DFT results

Cs3H2I (space group P-3m1) by HSE06 => calculated least direct gap 3.64 eV, calculated band gap with spin-orbit coupling 3.62 eV
Ag2GeTe3 (space group Cmc21) by HSE06 => calculated least direct gap 0.72 eV
Zn3Tl2S4 (space group Ibam) by HSE06 => calculated least direct gap 2.32 eV
HfTiO4 (space group P21) by HSE06 => calculated least direct gap 4.39 eV